First-principles data

* Ca4Au2AsP in P2/m: r2SCAN meta-GGA (remark: doubtful: the gap is so narrow that the bands may be inverted) directional harmonic mean hole mass ⟨1/mh*⟩⁻¹ 0.406 m_e
* Cs2KRbAu2P2 in Pm: optB88-vdW directional harmonic mean hole mass ⟨1/mh*⟩⁻¹ 1.300 m_e, enthalpy of mixing ΔH_mix from the P21/m end members CsRbAuP and CsKAuP 1.353 meV per atom